Simulation summary

Q: What does r2SCAN with the gap of HSE06, with independent particles give for GeSb4S7 (P-3m1)?
A: The film extinction coefficient at 193 nm is 1.91 and the thin-film refractive index (n) at λ = 193 nm is 1.13.

Task: estimate the r2SCAN, with independent particles result for Hg2SeS (P-4m2).
Answer: film extinction coefficient at 193 nm 1.23 and thin-film refractive index (n) at λ = 193 nm 1.89

Q: What does r2SCAN, with independent particles give for La2PtCu3 (Imm2)?
A: The film extinction coefficient at 193 nm is 1.86 and the thin-film refractive index (n) at λ = 193 nm is 1.17.

Q: What does r2SCAN, with independent particles give for α-Sr₂VO₄ (I4/mmm, No. 139)?
A: The film extinction coefficient at 193 nm is 0.64 and the thin-film refractive index (n) at λ = 193 nm is 2.18.

Task: estimate the r2SCAN, with independent particles result for ZrTaN (P4/nmm).
Answer: film extinction coefficient at 193 nm 2.13, thin-film refractive index (n) at λ = 193 nm 2.28 and thickness for OD 3 at 193 nm 49 nm

Task: estimate the r2SCAN, with independent particles result for GdNiGa3 (I4mm).
Answer: film extinction coefficient at 193 nm 2.34 and thin-film refractive index (n) at λ = 193 nm 1.16

Task: estimate the r2SCAN, with independent particles result for MnFe₅ (Amm2, No. 38).
Answer: film extinction coefficient at 193 nm 1.52, thin-film refractive index (n) at λ = 193 nm 1.01 and thickness for OD 3 at 193 nm 74 nm

Q: What does r2SCAN with the gap of HSE06, with independent particles give for GdTeCl (Pmmn, No. 59)?
A: The film extinction coefficient at 193 nm is 1.23 and the thin-film refractive index (n) at λ = 193 nm is 2.10.

Q: What does r2SCAN+U with the gap of HSE06, with independent particles give for Zn3V2O8 (P-1)?
A: The film extinction coefficient at 193 nm is 0.85 and the thin-film refractive index (n) at λ = 193 nm is 2.44.

Task: estimate the r2SCAN, with independent particles result for Mg3Ag6Ga (P21/m).
Answer: film extinction coefficient at 193 nm 1.33 and thin-film refractive index (n) at λ = 193 nm 0.81

Task: estimate the r2SCAN, with independent particles result for divanadium nitride (P3̄m1, No. 164).
Answer: film extinction coefficient at 193 nm 1.91, thin-film refractive index (n) at λ = 193 nm 1.35 and thickness for OD 3 at 193 nm 58 nm

Task: estimate the r2SCAN, with independent particles result for CaOsO3 (Pnma).
Answer: film extinction coefficient at 193 nm 0.96, thin-film refractive index (n) at λ = 193 nm 2.20 and thickness for OD 3 at 193 nm 109 nm

Q: What does r2SCAN+rVV10 with the gap of HSE06, with independent particles give for SrGa₂Te₄ (Cccm, No. 66)?
A: The film extinction coefficient at 193 nm is 2.49 and the thin-film refractive index (n) at λ = 193 nm is 1.76.

Task: estimate the r2SCAN+rVV10, with independent particles result for Hf₂SnSb₃ (P2₁/m, No. 11).
Answer: film extinction coefficient at 193 nm 2.68 and thin-film refractive index (n) at λ = 193 nm 1.21

Q: What does r2SCAN+rVV10, with independent particles give for Bi3TeSe6 (P21/m)?
A: The film extinction coefficient at 193 nm is 1.60 and the thin-film refractive index (n) at λ = 193 nm is 1.00.

Task: estimate the r2SCAN+U with the gap of HSE06, with independent particles result for Li3Ti2V3O10 (P-1).
Answer: film extinction coefficient at 193 nm 0.91 and thin-film refractive index (n) at λ = 193 nm 2.48